Formula	Space group	Theory	Volume per atom [A^3/atom]
Pd3NiTl2Se6	P-3m1	r²SCAN	22.8
GaZn	C2/m	r²SCAN	16.3
Pd3PtAu	P21/c	r²SCAN	15.5
LiTlSe2O8	C2/m	r²SCAN	13.3
Au2Cu3Sc4	C2/m	r²SCAN	17.5
MgPbTeO6	P-31c	r²SCAN	11.8
PdIrYLa	F-43m	r²SCAN	22.2
NpMgK2Se4	P2/m	r2SCAN+rVV10	27.6
RbMn2PuBr8	P-3	r2SCAN+U	35.3
Sc3Sn	P63/mmc	r²SCAN	22.8
Sn3InIr2Sr2	Cm	r²SCAN	24.3
Be2TlNaF6	C2/c	r²SCAN	13.0
SnAlAsO6	P-31c	r²SCAN	9.8
Zr2HfMg2	I4/mmm	r²SCAN	22.7
Au3Sr3Ba	Cmcm	r²SCAN	37.4
CrTaSi	Pnma	r²SCAN	14.4
ErRu2P2	I4/mmm	r²SCAN	15.3
Cs3BaP2O8	C2/m	r²SCAN	19.9
LaPdSn3	Cmmm	r²SCAN	26.0
IrCoZrSc	F-43m	r²SCAN	16.8
Al2Au2Ag	P4/mbm	r²SCAN	17.0
NbNi4As2	P42/mnm	r²SCAN	12.7
Sr3GeTe4	Pmn2_1	r2SCAN+rVV10	35.7
Mn2CrSi6	C222	r²SCAN	11.6